thallium gallium telluride (TlGaTe2) (I4/mcm, no. 140) by DFT (r2SCAN) → ΔHf -0.46 eV atom⁻¹
HfNb5N6 (Cmmm, no. 65) by SCAN (remark: doubtful: it includes the strain energy of another functional's geometry) → ΔHf -1.29 eV atom⁻¹
RuNiGeSi (P21/m, no. 11) by DFT-PBE → ΔHf -0.40 eV atom⁻¹
MnSeTe (P21/c, no. 14) by LAK (remark: doubtful: it includes the strain energy of another functional's geometry) → ΔHf -0.03 eV atom⁻¹
ZnGe2HfO5 (P3m1, no. 156) by MACE-MPA-0 (machine-learned potential) (remark: doubtful: it includes the strain energy of another functional's geometry) → ΔHf -1.87 eV atom⁻¹
HfZr2GeO8 (P-4m2, no. 115) by DFT-PBE → ΔHf -2.86 eV atom⁻¹
CeYIr6B4 (P6/mmm, no. 191) by DFT (r2SCAN) (remark: doubtful: it includes the strain energy of another functional's geometry) → ΔHf -0.74 eV atom⁻¹
LiAgH2 (R-3m, no. 166) by DFT-PBE (remark: doubtful: it includes the strain energy of another functional's geometry) → ΔHf -0.01 eV atom⁻¹
Ca3In2Bi4 (Pnnm, no. 58) by r²SCAN+rVV10 (remark: doubtful: it includes the strain energy of another functional's geometry) → ΔHf -0.64 eV atom⁻¹
La3Co4Si4 (Immm, no. 71) by DFT-PBE → ΔHf -0.63 eV atom⁻¹
delafossite copper(I) aluminate (R-3m, no. 166) by DFT (r2SCAN) → ΔHf -2.29 eV atom⁻¹
AuSb4 (Ccce, no. 68) by MACE-MPA-0 (machine-learned potential) → ΔHf 0.08 eV atom⁻¹
InGaSb2 (F-43m, no. 216) by PBEsol+D3 → ΔHf -0.08 eV atom⁻¹
Na6SbBi (P-6m2, no. 187) by PET-MAD-S 1.6 (machine-learned potential) → ΔHf -0.54 eV atom⁻¹
Pb3HfTi2O9 (Cmm2) by DFT (r2SCAN) (remark: doubtful: it includes the strain energy of another functional's geometry) → ΔHf -2.67 eV atom⁻¹
In2Ga3AlSb6 (P3m1, no. 156) by DFT (r2SCAN) → ΔHf -0.22 eV atom⁻¹